Computed values

alpha-quartz silica, C-for-Si substitution adjacent to a vacant O site, spin state with total moment 0 μB for defect charge -2 and 1 μB for defect charge -3, metastable form of the defect at charge -2 by DFT-HSE06 (remark: it has rearranged away from the named sites; an unsure charge correction; such energies were too low in their lab check) -> vertical photoionization energy (electron release from charge -3) 2.88 eV, vertical emission energy if radiative (hole capture at charge -3) 4.94 eV